Computed values

* AgSr2 in Pnnm, at a pressure of 2 GPa: hybrid DFT (HSE06) lowest optical-branch frequency at the BZ center (negative for an imaginary mode) 34.45 cm-1
* NiSi2 in Fm-3m, +1.5% biaxial strain in the (110) plane: DFT (LDA) (remark: without LO-TO splitting) highest optical phonon frequency at Γ 346 cm-1
* luzonite (Cu3AsS4), uniaxial [100] strain of +2%: DFT-PBEsol density of states within about 0.2 eV of the Fermi energy 0.192 states/eV per atom, elastic strain energy 1.319 meV/atom, longitudinal stress in uniaxial tension (+) or compression (−) 1.193 GPa
* MgPtCuSn in F-43m: DFT (r2SCAN) lowest optical-branch frequency at the BZ center (negative for an imaginary mode) 73.60 cm-1